Calculated properties

Crystal & Space group & Theory & V/N [Å^3/atom] \\
\hline
Li2ZnHfS4 & P-42m & vdW-DF3-opt2 & 21.2 \\